Computed values

r²SCAN+D4 predicts that rhombohedral bismuth(III) selenide (R-3m, rhombohedral) has a calculated smallest direct gap of 0.689 eV. When it is measured, the band gap is 0.3 eV (rhombohedral, single crystal).